First-principles data

With HSE06, we obtain for CaMg3AlO4N (R3m) a calculated band gap of 4.06 eV.

Calculations on BaGeN2 (Cmce) with r2SCAN+rVV10 yield a calculated band gap of 2.70 eV.

With HSE06, we obtain for AgCu2VTe4 (P-42m) a calculated band gap of 1.09 eV.

Calculations on In7Ga24SbP32 (P-43m) with r2SCANh yield a calculated band gap of 0.62 eV.

With HSE06, we obtain for TiSnO2F4 (P-1) a calculated band gap of 5.33 eV.

With HSE06, we obtain for Pa3BrO8 (C2/m) a calculated band gap of 1.85 eV.

With B3LYP, we obtain for PbCu16Si7O24 (Pm) a calculated band gap of 1.63 eV.

With r2SCAN, we obtain for MgTi4C3N2 (R-3m) a calculated band gap of 0.00 eV.

With HSE06, we obtain for AgSbO3 (C2/m) a calculated band gap of 1.74 eV. Experiment gives AgSbO3 (phase not stated) a band gap of 2.58 eV.

Calculations on Ca3Cd2As2S2 (R-3m) with r2SCAN+rVV10 yield a calculated band gap of 1.38 eV.

Calculations on CoAlO3 (R3c) with r2SCAN0 yield a calculated band gap of 5.30 eV.

Calculations on Li2Pb3Cl8 (C2/m) with HSEsol yield a calculated band gap of 4.22 eV.

Calculations on LaCo2Al3 (P6/mmm) with r2SCAN yield a calculated band gap of 0.00 eV.

Calculations on RaSn12Te13 (R-3) (start: r²SCAN) with GW (G0W0 from r2SCAN) yield a calculated band gap of 0.69 eV.

With r2SCAN0, we obtain for CsAg7Bi8F32 (Imm2) a calculated band gap of 5.72 eV.

With r2SCAN+rVV10, we obtain for TiFeIrGa (F-43m) a calculated band gap of 0.17 eV.